Computed values

With DFT (r2SCAN), we obtain for Hg$_{3}$Pd$_{2}$Sc$_{3}$ (No. 189) a formation energy of -0.66 eV per atom.

With DFT (r2SCAN), we obtain for half-Heusler SnCoNb a formation energy of -0.30 eV per atom.

Calculations on Ga8Al8SbAs8P7 (P1) with r²SCANh yield a formation energy of -0.57 eV per atom.

Calculations on CrO3 (Ama2) with DFT (r2SCAN) yield a formation energy of -1.64 eV per atom. In experiments on it, the formation enthalpy is -140 kcal/mol (298 K).

With DFT (r2SCAN), we obtain for In$_{2}$Au$_{3}$Sr$_{2}$ (No. 63) a formation energy of -0.71 eV per atom.

Calculations on Ru2AlGe (Fm-3m) with DFT (r2SCAN) yield a formation energy of -0.51 eV per atom.

Calculations on MoTa$_{7}$Ba$_{8}$O$_{16}$N$_{8}$ (No. 99) with DFT (r2SCAN) yield a formation energy of -2.54 eV per atom.

With DFT (r2SCAN), we obtain for Au$_{7}$Ag (No. 225) a formation energy of -0.03 eV per atom.

With DFT (r2SCAN), we obtain for PrThN2 (P4/mmm) a formation energy of -1.65 eV per atom.

With r²SCAN+D4, we obtain for Bi$_{2}$GeTe$_{4}$ (No. 166) a formation energy of -0.19 eV per atom. When it is measured, the formation enthalpy is -114 kJ/mol, or -0.169 eV/atom.

Calculations on HgCa$_{7}$Ge$_{16}$O$_{40}$ (No. 1) with hybrid DFT (HSE06) yield a formation energy of -2.04 eV per atom.

With rev-vdW-DF2, we obtain for Al$_{2}$MgSe$_{4}$ (No. 166) a formation energy of -0.98 eV per atom.

With r²SCAN+rVV10, we obtain for Ti$_{2}$In$_{2}$O$_{7}$ (No. 227) a formation energy of -2.61 eV per atom.

With DFT (r2SCAN), we obtain for IrRu$_{5}$ (No. 189) a formation energy of -0.04 eV per atom.

Calculations on Mo$_{2}$DyCsO$_{8}$ (No. 49) (no spin) with r²SCAN+rVV10 yield a formation energy of -2.69 eV per atom.

Calculations on VTi$_{2}$C$_{3}$ (No. 71) with DFT (r2SCAN) yield a formation energy of -0.83 eV per atom.

Calculations on LiPd2Sn (Fm-3m) with DFT (r2SCAN) yield a formation energy of -0.64 eV per atom.

With DFT (r2SCAN), we obtain for LaRuGa2 (Cmcm) a formation energy of -0.59 eV per atom.

With r²SCAN+rVV10, we obtain for Au$_{2}$SrGe$_{2}$ (No. 139) a formation energy of -0.52 eV per atom.

With DFT (r2SCAN), we obtain for Zr$_{2}$Sc$_{3}$N$_{4}$ (No. 12) a formation energy of -1.86 eV per atom.

Calculations on MnP-type RhSb with DFT (r2SCAN) yield a formation energy of -0.52 eV per atom.

With HSEsol, we obtain for rock-salt PbTe (No. 225) a formation energy of -0.45 eV per atom. Experimentally, PbTe (Fm-3m) has a formation enthalpy of -70.7 kJ/mol (298 K).

Calculations on Dy3CoGe3 (C2/m) with DFT (r2SCAN) yield a formation energy of -0.85 eV per atom.

Calculations on Ga2TeS (P-6m2) with r²SCAN+rVV10 yield a formation energy of -0.51 eV per atom.

With DFT (r2SCAN), we obtain for TiTa3 (Fm-3m) a formation energy of 0.06 eV per atom.

With r²SCAN+rVV10, we obtain for LiAlMo2O8 (P-1) a formation energy of -2.46 eV per atom.

With DFT (r2SCAN), we obtain for CoTbSi$_{2}$ (No. 63) a formation energy of -0.76 eV per atom.

Calculations on AlTlSc$_{4}$ (No. 187) with DFT (PBEsol) yield a formation energy of -0.35 eV per atom.

Calculations on UNaCl$_{6}$ (No. 163) with r²SCAN+rVV10 yield a formation energy of -2.05 eV per atom.

With DFT (r2SCAN), we obtain for Co3Ni (P63/mmc) a formation energy of -0.02 eV per atom.

Calculations on In$_{3}$PdBa$_{4}$ (No. 25) with DFT (r2SCAN) yield a formation energy of -0.53 eV per atom.

Calculations on alpha-B (No. 166) with r²SCAN+rVV10 yield a formation energy of 0.00 eV per atom. Measurements on B (amorphous) find a formation enthalpy of 0.9 kcal/mol (298 K, relative to crystalline beta boron).